Computed values

According to r2SCAN molecular dynamics, one impact of a neutral 50 eV Ar atom on Cl-passivated 2×1 Si(100) surface with each dimer atom capped by a single Cl (incident at 55° from the normal, on a line that passes 0.91 Å from Cl 1.9 Å above the top and 1.65 Å from Si 1.2 Å below the top, slab at 0 K, depths below the host's highest atom, negative above it) (remark: one trajectory, not a mean) has a kinetic energy of the slab (at 0.8 fs) of 0.00 eV, a kinetic energy of the slab (at 5 fs) of 0.00 eV, a kinetic energy of the slab (at 9.2 fs) of 0.00 eV, a kinetic energy of the slab (at 13.4 fs) of 0.00 eV, a kinetic energy of the slab (at 17.6 fs) of 0.00 eV and a kinetic energy of the slab (at 21.7 fs) of 0.00 eV. According to r2SCAN molecular dynamics, one impact of a neutral 35 eV Ar atom on rearranged form of amorphous Al2O3 with F (incident along the normal, on a line that passes 1.32 Å from F 0.7 Å above the top and 1.45 Å from Al 0.5 Å below the top, slab at 0 K, depths below the host's highest atom, negative above it) (remark: one trajectory, not a mean; a learned potential made the glass) has a kinetic energy of the slab (at 205.7 fs) of 12.39 eV. At the r2SCAN molecular dynamics level, one impact of a neutral 25 eV Ne atom on clean (110)-oriented tungsten surface (0° off-normal, 0 K slab, initial line of flight 0.87 Å from W in the top layer and 0.84 Å from W at z = 2.1 Å, depth z positive into the slab from the outermost host atom) (remark: one trajectory, not a mean) shows a kinetic energy of the slab (at 25.1 fs) of 4.16 eV, a kinetic energy of the slab (at 30.9 fs) of 4.91 eV, a kinetic energy of the slab (at 41.6 fs) of 4.51 eV, a kinetic energy of the slab (at 51.4 fs) of 3.07 eV, a kinetic energy of the slab (at 56.3 fs) of 2.54 eV and a kinetic energy of the slab (at 65.9 fs) of 2.29 eV. According to r2SCAN molecular dynamics, one impact of a neutral 25 eV H atom on bare amorphous InGaZnO4 (incident along the normal, aimed at a point 0.1 Å from the highest In atom, on a line that passes 1.69 Å from O at the top and 0.10 Å from In 1.2 Å below the top, slab at 0 K, depths below the host's highest atom, negative above it) (remark: the pseudopotentials make the closest collision's repulsion too high; one trajectory, not a mean; a learned potential made the glass) has a kinetic energy of the slab (at 5.4 fs) of 0.80 eV, a kinetic energy of the slab (at 6.4 fs) of 0.87 eV, a kinetic energy of the slab (at 7.3 fs) of 0.87 eV, a kinetic energy of the slab (at 8.2 fs) of 0.85 eV and a kinetic energy of the slab (at 49.1 fs) of 0.43 eV. According to r2SCAN molecular dynamics, one impact of a neutral 25 eV F atom on monolayer MoS$_2$ (normal-incidence trajectory aimed 0.1 Å off the highest Mo, 1.77 Å from one top-layer S and 1.80 Å from another, slab at 0 K, depths from the highest host atom, positive downward) (remark: one trajectory, not a mean) has a kinetic energy of the slab (at 25.1 fs) of 10.31 eV, a kinetic energy of the slab (at 32.8 fs) of 12.48 eV, a kinetic energy of the slab (at 39.5 fs) of 9.53 eV, a kinetic energy of the slab (at 46.4 fs) of 8.24 eV, a kinetic energy of the slab (at 60.6 fs) of 7.11 eV and a kinetic energy of the slab (at 68 fs) of 5.87 eV. According to r2SCAN molecular dynamics, one impact of a neutral 50 eV Ar atom on fluorinated monoclinic HfO$_2$ (-111) with 18.3 fluorine atoms per square nanometre, after 4.6 replacements per square nanometre of an O atom by 2 fluorine atoms (θ = 0° from the surface normal, impact parameter b = 0.85 Å (F, depth 2.1 Å) and 1.61 Å (Hf, depth 2.9 Å), T$_{slab}$ = 0 K, depth = 0 at the topmost host atom, negative above) (remark: one trajectory, not a mean) has a kinetic energy of the slab (at 0.8 fs) of 0.00 eV, a kinetic energy of the slab (at 5 fs) of 0.00 eV, a kinetic energy of the slab (at 9.2 fs) of 0.00 eV, a kinetic energy of the slab (at 13.4 fs) of 0.00 eV, a kinetic energy of the slab (at 17.6 fs) of 0.02 eV and a kinetic energy of the slab (at 21.9 fs) of 0.57 eV. At the r2SCAN molecular dynamics level, one impact of a neutral 25 eV Ar atom on NH$_2$/NH-bearing β-Si$_3$N$_4$(0001) (6.0 and 6.0 per nm² respectively) after 6.0 exchanges per nm² of NH$_2$ for Cl (perpendicular impact on a slab at 0 K, lateral offsets of 0.08 Å from H lying 0.7 Å above the uppermost host atom and 0.49 Å from N lying 0.1 Å below it, depth positive below that atom) (remark: one trajectory, not a mean) shows a kinetic energy of the slab (at 240.3 fs) of 5.32 eV and a kinetic energy of the slab (at 280.3 fs) of 4.10 eV. According to r2SCAN molecular dynamics, one impact of a neutral 25 eV Kr atom on (2×1) O overlayer of 0.5 ML coverage on Mo(110), O in threefold hollows (incident along the normal, on a line that passes 0.97 Å from Mo 0.1 Å below the top and 1.70 Å from Mo at the top, slab at 0 K, depths below the host's highest atom, negative above it) (remark: one trajectory, not a mean) has a kinetic energy of the slab (at 54.9 fs) of 13.02 eV, a kinetic energy of the slab (at 87.9 fs) of 9.56 eV, a kinetic energy of the slab (at 114.9 fs) of 6.20 eV, a kinetic energy of the slab (at 141.9 fs) of 4.76 eV, a kinetic energy of the slab (at 189.9 fs) of 9.78 eV and a kinetic energy of the slab (at 213.9 fs) of 11.91 eV. At the r2SCAN molecular dynamics level, one impact of a neutral 15 eV Ar atom on clean TiN(100) (incident perpendicular to a 0 K slab, targeted 0.1 Å from the middle of the widest opening between the top atoms, undeflected path passing 1.40 Å from one top N atom and 1.58 Å from another, depths positive below and negative above the uppermost host atom) (remark: one trajectory, not a mean) shows a kinetic energy of the slab (at 186.8 fs) of 4.24 eV. At the r2SCAN molecular dynamics level, one impact of a neutral 75 eV Ar atom on clean (0001)-oriented ruthenium surface (incident perpendicular to a 0 K slab, targeted 0.1 Å from the middle of the widest opening between the top atoms, undeflected path passing 1.46 Å from one top Ru atom and 1.58 Å from another, depths positive below and negative above the uppermost host atom) (remark: one trajectory, not a mean) shows a kinetic energy of the slab (at 0.7 fs) of 0.00 eV, a kinetic energy of the slab (at 4.1 fs) of 0.00 eV, a kinetic energy of the slab (at 7.5 fs) of 0.00 eV, a kinetic energy of the slab (at 10.9 fs) of 0.00 eV, a kinetic energy of the slab (at 14.4 fs) of 0.03 eV and a kinetic energy of the slab (at 18.2 fs) of 0.73 eV.